We ran r2SCAN meta-GGA on V₂LiNaO₆ in C2/c, #15 and found that its heat of formation is -2.5 eV/atom.

We ran r2SCAN+rVV10 on AuAgK₂Te₂ in P2/m, #10 and found that its heat of formation is -0.7 eV/atom.

When NbKB₂O₆ in Pmn2₁, #31 is calculated with r2SCAN+rVV10, the heat of formation is -2.7 eV/atom.

We ran HSE06 hybrid DFT on CsGeI₃ in R3m, #160 and found that its heat of formation is -0.9 eV/atom.

When Li4ZnSb2 in R3m is calculated with r2SCAN+rVV10, the heat of formation is -0.6 eV/atom.

When BeMg₄Si₁₀O₂₅ in Cc, #9 is calculated with r2SCAN meta-GGA, the heat of formation is -3.0 eV/atom.

When IrInSe in Pmn2₁, #31 is calculated with DFT (PBE), the heat of formation is -0.2 eV/atom.

We ran r2SCAN meta-GGA on LiNpSiO5 in Cc and found that its heat of formation is -3.0 eV/atom.